crystal  symmetry  case  method  E_vac − E_F [eV]
Co5Pt4  I4/mmm, tetragonal  (411) facet  r2SCAN meta-GGA  4.90